At the BEEF-vdW level, tetragonal Al2Co2RhIrTi2 (space group No. 115) shows a density of states N(E) averaged over approximately EF ± 0.4 eV of 0.515 states/eV per atom, a spin polarisation near the Fermi level of 44.82 % and a highest spin moment of any atom of 0.953 Bohr magnetons.

At the r2SCAN level, Ge substituting for Si in Co2ZnSi (space group Fm-3m) (1 in 8) shows a density of states N(E) averaged over approximately EF ± 0.4 eV of 0.580 states/eV per atom.

At the PBEsol level, Ge substituting for Al (next to 4 P) in Ga3Al2P3Sb2 (space group R3m) (12.5% Ge) shows a density of states N(E) averaged over approximately EF ± 0.4 eV of 0.107 states/eV per atom.

At the r2SCAN level, Be substituting for Ni in NiAl2O4 (space group I41/amd) (1 in 4) (remark: doubtful: the run may have ended in a false, metastable or unconverged electronic or spin state) shows a density of states N(E) averaged over approximately EF ± 0.4 eV of 0.038 states/eV per atom.

According to PBEsol, orthorhombic Al6CuCo5 (space group No. 65) has a density of states N(E) averaged over approximately EF ± 0.4 eV of 0.545 states/eV per atom, a spin polarisation near the Fermi level of 6.19 %, a shear modulus (VRH average) of 78.60 GPa, a polycrystalline Young's modulus (Hill) of 205.6 GPa, a highest spin moment of any atom of 0.221 Bohr magnetons and a Poisson's ratio (Hill) of 0.308.

At the optPBE-vdW level, V substituting for Ta (next to 8 Mo and 6 Ta) in Ta3Mo5 (space group I4mm) (1 in 12) shows a density of states N(E) averaged over approximately EF ± 0.4 eV of 0.552 states/eV per atom.

At the PBEsol level, orthorhombic FeIn7Pt4 (space group No. 38) (pair arrangement: intermediate) shows a density of states N(E) averaged over approximately EF ± 0.4 eV of 0.535 states/eV per atom, a spin polarisation near the Fermi level of -35.08 %, a total spin moment ms of the cell of 5.909 Bohr magnetons and a highest spin moment of any atom of 3.127 Bohr magnetons.

According to PBEsol, Si incorporated on the Al sublattice (site 1 of 2) in tetragonal Al2NbTi (space group No. 119) (on 1 of 18 sublattice sites) has a density of states N(E) averaged over approximately EF ± 0.4 eV of 0.660 states/eV per atom.

At the r2SCAN level, Sn incorporated on the Ti sublattice (site 1 of 3) in trigonal Al2NbTi3N2 (space group No. 156) (on 1 of 12 sublattice sites) shows a density of states N(E) averaged over approximately EF ± 0.4 eV of 0.408 states/eV per atom.

According to r²SCAN+rVV10+SOC, HfNi6Sb (space group P4/mmm) has a density of states N(E) averaged over approximately EF ± 0.4 eV of 0.531 states/eV per atom.

According to WC, a neutral vacancy on the La sublattice in hexagonal Cu2Ni3La (space group No. 191) (supercell of 36 atoms) has a density of states N(E) averaged over approximately EF ± 0.4 eV of 0.877 states/eV per atom.

At the r2SCAN level, hexagonal MgB2 shows a density of states N(E) averaged over approximately EF ± 0.4 eV of 0.213 states/eV per atom.

At the r²SCAN+rVV10 level, trigonal Ge3Si2C (space group No. 156) shows a density of states N(E) averaged over approximately EF ± 0.4 eV of 0.096 states/eV per atom.

At the r²SCAN+SOC level, rhombohedral AlZn2Y4Mg (space group No. 166) shows a density of states N(E) averaged over approximately EF ± 0.4 eV of 0.761 states/eV per atom.

At the r2SCAN level, a neutral vacancy on the Se sublattice (site 2 of 4) in trigonal TaHf2Se4Te2 (space group No. 156) (supercell of 36 atoms) shows a density of states N(E) averaged over approximately EF ± 0.4 eV of 0.407 states/eV per atom.

According to GFN1-xTB (tight binding), monoclinic PdNb5Se8 (space group No. 6) (well-separated dopants) has a density of states N(E) averaged over approximately EF ± 0.4 eV of 1.095 states/eV per atom.